r²SCAN run on Ca1 Cl4 Zn1, 2D sheet finished: electron affinity (EA) = 3.62 eV
GGA-PBE run on Zr3S4 [Cmmm], -1.5% biaxial strain in the (100) plane finished: atomic volume = 19.4 A^3/atom
GGA-PBEsol run on L10 NiCu [P4/mmm] finished: cell parameter a = 2.464 Å, c-axis lattice parameter = 3.546 Å, density = 9.430 g/cc, average nearest-neighbor distance ⟨dNN⟩ = 2.464 Å
GGA-PBE run on Hg1 Sb1 Se2 [#166] finished: cell parameter a = 4.185 Å, c-axis lattice parameter = 21.01 Å, density = 7.506 g/cc, average nearest-neighbor distance ⟨dNN⟩ = 2.953 Å
GGA-PBE run on Fe1 Ir1 Li2 O4 [#166] (remark: doubtful: the run may have ended in a false, metastable or unconverged electronic or spin state) finished: atomic volume = 9.4 A^3/atom
PBE+D3(BJ) run on ordered In0.5Ga0.5P [#156] finished: heat of formation = -0.29 eV per atom
WC run on Heusler Co2FeGe [Fm-3m] (remark: doubtful) finished: near-Fermi-level density of states (DOS, window half-width ≈ 0.2 eV) = 0.834 states/eV per atom, spin polarisation near the Fermi level = -52.05 %
rigid-ion Morse (force field) run on Mg1 O5 Sn2 [#63] finished: atomic volume = 13.0 A^3/atom
GGA-PBE run on antiperovskite ZnCo3C, spins ferromagnetic finished: near-Fermi-level density of states (DOS, window half-width ≈ 0.4 eV) = 0.876 states/eV per atom, spin polarisation near the Fermi level = -28.33 %, largest local spin magnetic moment μ_spin = 0.388 μB
GGA-PBE run on ordered In0.25Ga0.75Sb [#160] finished: compression modulus = 42 GPa
r2SCAN+D3(BJ) run on Al1 As8 B7 [#42] finished: atomic volume = 19.3 A^3/atom
GGA-PBEsol run on Ba2 In1 Sb1 Te5 [#36] finished: density = 6.032 g/cc, average nearest-neighbor distance ⟨dNN⟩ = 2.985 Å, cell parameter a = 4.553 Å, b-axis length = 20.27 Å, c-axis lattice parameter = 13.71 Å, first-shell ⟨d⟩ at the Te site = 2.953 Å [experimental value: Ba2 In1 Sb1 Te5 (orthorhombic): density = 6 g/cm³ (153 K, calculated from X-ray cell)]